hexagonal B2V, r²SCAN geometry | r2SCAN + Boltzmann transport with a constant mean free path (remark: this method missed its lab check; the bands' parts of the mean Hall coefficient nearly cancel, so unequal scattering could change even its sign) | 295 K Hall concentration (unsigned, from the mean Hall coefficient) 30.2 ×10²² cm⁻³ | 295 K Hall mobility per nm of MFP 0.285 cm2/V·s
NbOsTe4 (space group No. 31), r²SCAN geometry, a < b < c setting | r2SCAN + Boltzmann transport with a constant mean free path (remark: this method missed its lab check; without dispersion, so weakly bound layers or chains may lie too far apart; so anisotropic that a polycrystal's value can lie far from the mean) | 295 K Hall concentration (unsigned, from the mean Hall coefficient) 0.317 ×10²² cm⁻³ | 295 K Hall mobility per nm of MFP 3.36 cm2/V·s
AsCu2 (space group No. 129), r²SCAN geometry | LAK + Boltzmann transport with a constant mean free path (remark: the same calculation in r2SCAN missed its lab check) | 295 K Hall concentration (unsigned, from the mean Hall coefficient) 7.72 ×10²² cm⁻³ | 295 K Hall mobility per nm of MFP 0.767 cm2/V·s
LaIrAs (space group I41md), r2SCAN structure | r2SCAN + spin-orbit coupling + Boltzmann transport with a constant mean free path (remark: the same calculation in r2SCAN missed its lab check) | 295 K Hall concentration (unsigned, from the mean Hall coefficient) 2.46 ×10²² cm⁻³ | 295 K Hall mobility per nm of MFP 1.15 cm2/V·s
ScZn2 (space group No. 194), r²SCAN geometry | HSE06 + Boltzmann transport with a constant mean free path (remark: the same calculation in r2SCAN missed its lab check) | 295 K Hall concentration (unsigned, from the mean Hall coefficient) 4.00 ×10²² cm⁻³ | 295 K Hall mobility per nm of MFP 0.936 cm2/V·s
B4Lu (space group No. 127), r²SCAN geometry | r2SCAN + spin-orbit coupling + Boltzmann transport with a constant mean free path (remark: the same calculation in r2SCAN missed its lab check; so anisotropic that a polycrystal's value can lie far from the mean) | 295 K Hall concentration (unsigned, from the mean Hall coefficient) 1.26 ×10²² cm⁻³ | 295 K Hall mobility per nm of MFP 1.71 cm2/V·s
CrB-type SiY, r2SCAN cell and atomic positions, with b > a > c | PBEsol + Boltzmann transport with a constant mean free path (remark: the same calculation in r2SCAN missed its lab check; so anisotropic that a polycrystal's value can lie far from the mean) | 295 K Hall concentration (unsigned, from the mean Hall coefficient) 9.97 ×10²² cm⁻³ | 295 K Hall mobility per nm of MFP 0.361 cm2/V·s
BCMo2 (space group No. 63), r2SCAN cell and atomic positions, with b > a > c | HSE06 + Boltzmann transport with a constant mean free path (remark: the same calculation in r2SCAN missed its lab check; the lattice has imaginary phonons at 295 K in one or more functionals; so anisotropic that a polycrystal's value can lie far from the mean) | 295 K Hall concentration (unsigned, from the mean Hall coefficient) 3.06 ×10²² cm⁻³ | 295 K Hall mobility per nm of MFP 1.79 cm2/V·s
La3Ni4Si4 (space group No. 71), r²SCAN geometry, a < b < c setting | LAK + Boltzmann transport with a constant mean free path (remark: the same calculation in r2SCAN missed its lab check) | 295 K Hall concentration (unsigned, from the mean Hall coefficient) 3.24 ×10²² cm⁻³ | 295 K Hall mobility per nm of MFP 1.19 cm2/V·s
tetragonal C2Y (space group No. 139), r²SCAN geometry | r2SCAN + spin-orbit coupling + Boltzmann transport with a constant mean free path (remark: the same calculation in r2SCAN missed its lab check) | 295 K Hall concentration (unsigned, from the mean Hall coefficient) 2.73 ×10²² cm⁻³ | 295 K Hall mobility per nm of MFP 2.15 cm2/V·s
HgMg3 (space group No. 194), r²SCAN geometry | PBEsol + Boltzmann transport with a constant mean free path (remark: the same calculation in r2SCAN missed its lab check) | 295 K Hall concentration (unsigned, from the mean Hall coefficient) 1.81 ×10²² cm⁻³ | 295 K Hall mobility per nm of MFP 2.00 cm2/V·s
mitrofanovite Pt3Te4, r²SCAN geometry | r2SCAN + spin-orbit coupling + Boltzmann transport with a constant mean free path (remark: the same calculation in r2SCAN missed its lab check; without dispersion, so weakly bound layers or chains may lie too far apart; so anisotropic that a polycrystal's value can lie far from the mean) | 295 K Hall concentration (unsigned, from the mean Hall coefficient) 1.47 ×10²² cm⁻³ | 295 K Hall mobility per nm of MFP 1.87 cm2/V·s
CsCl-type CaTl, r²SCAN geometry | LAK + Boltzmann transport with a constant mean free path (remark: the same calculation in r2SCAN missed its lab check) | 295 K Hall concentration (unsigned, from the mean Hall coefficient) 12.7 ×10²² cm⁻³ | 295 K Hall mobility per nm of MFP 0.421 cm2/V·s
L21 AlCu2Zr, r²SCAN geometry | r2SCAN + spin-orbit coupling + Boltzmann transport with a constant mean free path (remark: the same calculation in r2SCAN missed its lab check) | 295 K Hall concentration (unsigned, from the mean Hall coefficient) 3.08 ×10²² cm⁻³ | 295 K Hall mobility per nm of MFP 1.64 cm2/V·s
TiRh3 (space group Pm-3m), r2SCAN structure | r2SCAN + Boltzmann transport with a constant mean free path (remark: this method missed its lab check) | 295 K Hall concentration (unsigned, from the mean Hall coefficient) 4.53 ×10²² cm⁻³ | 295 K Hall mobility per nm of MFP 1.94 cm2/V·s
CuLi2Sn (space group No. 216), r²SCAN geometry | r2SCAN + Boltzmann transport with a constant mean free path (remark: this method missed its lab check) | 295 K Hall concentration (unsigned, from the mean Hall coefficient) 2.91 ×10²² cm⁻³ | 295 K Hall mobility per nm of MFP 1.93 cm2/V·s
CaPdSi (space group No. 14), r²SCAN geometry, b < a < c setting | LAK + Boltzmann transport with a constant mean free path (remark: the same calculation in r2SCAN missed its lab check) | 295 K Hall concentration (unsigned, from the mean Hall coefficient) 4.09 ×10²² cm⁻³ | 295 K Hall mobility per nm of MFP 0.564 cm2/V·s
naldrettite (Pd2Sb), crystal structure from r2SCAN, cell edges a, c, b in order of increasing length | HSE06 + Boltzmann transport with a constant mean free path (remark: the same calculation in r2SCAN missed its lab check) | 295 K Hall concentration (unsigned, from the mean Hall coefficient) 2.30 ×10²² cm⁻³ | 295 K Hall mobility per nm of MFP 0.923 cm2/V·s
PdTa (space group No. 129), r²SCAN geometry | r2SCAN + spin-orbit coupling + Boltzmann transport with a constant mean free path (remark: the same calculation in r2SCAN missed its lab check; so anisotropic that a polycrystal's value can lie far from the mean) | 295 K Hall concentration (unsigned, from the mean Hall coefficient) 31.7 ×10²² cm⁻³ | 295 K Hall mobility per nm of MFP 0.164 cm2/V·s
δ-Ni2Al3 (space group P-3m1), r2SCAN structure | r2SCAN + Boltzmann transport with a constant mean free path (remark: this method missed its lab check) | 295 K Hall concentration (unsigned, from the mean Hall coefficient) 2.24 ×10²² cm⁻³ | 295 K Hall mobility per nm of MFP 1.95 cm2/V·s
LaPdSb (space group No. 194), r²SCAN geometry | HSE06 + Boltzmann transport with a constant mean free path (remark: the same calculation in r2SCAN missed its lab check; without dispersion, so weakly bound layers or chains may lie too far apart; its Fermi surface is small, so slight doping could change this greatly; so anisotropic that a polycrystal's value can lie far from the mean) | 295 K Hall concentration (unsigned, from the mean Hall coefficient) 0.854 ×10²² cm⁻³ | 295 K Hall mobility per nm of MFP 0.467 cm2/V·s
RhSn2 (space group No. 140), r²SCAN geometry | PBEsol + Boltzmann transport with a constant mean free path (remark: the same calculation in r2SCAN missed its lab check) | 295 K Hall concentration (unsigned, from the mean Hall coefficient) 9.55 ×10²² cm⁻³ | 295 K Hall mobility per nm of MFP 0.441 cm2/V·s
tetragonal CaSi2, r²SCAN geometry | LAK + Boltzmann transport with a constant mean free path (remark: the same calculation in r2SCAN missed its lab check) | 295 K Hall concentration (unsigned, from the mean Hall coefficient) 4.22 ×10²² cm⁻³ | 295 K Hall mobility per nm of MFP 0.675 cm2/V·s
NV8 (space group No. 136), r²SCAN geometry | r2SCAN + Boltzmann transport with a constant mean free path (remark: this method missed its lab check; so anisotropic that a polycrystal's value can lie far from the mean) | 295 K Hall concentration (unsigned, from the mean Hall coefficient) 3.45 ×10²² cm⁻³ | 295 K Hall mobility per nm of MFP 1.91 cm2/V·s